Simulation summary

Ge7S3Se4 (space group R3m, No. 160) by DFT-PBEsol => bulk modulus 50 GPa